Calculated properties

Formula, Symmetry, Method, Calculated band gap [eV]
monoclinic Pb5S2Br6, C2/m, hybrid DFT (HSE06), 2.43
trigonal RbHgUCl6, P-31c, hybrid DFT (HSE06), 1.46
triclinic C6H18Cl2N2O4, P1, r2SCAN+rVV10, 5.40
Sr4SnBiO, Cmcm, hybrid DFT (HSE06), 0.00
monoclinic Mn2SnBr6, C2/m, hybrid DFT (HSE06), 3.21
rhombohedral BaLa2Ru, R3m, DFT (r2SCAN), 0.00
monoclinic Pa2IBr8, C2/m, hybrid DFT (HSE06), 0.82
HgIn2IBr, C2/m, r2SCAN+rVV10, 0.51
Y4GeSe2S, P2/m, hybrid DFT (HSE06), 0.00
cubic CsMn(CN)3, Fm-3m, GW (G0W0@HSE06), 1.31
triclinic AgTcCl4, P-1, hybrid DFT (HSE06), 2.59
tetragonal CaBi2F8, I4/mmm, hybrid DFT (HSE06), 5.13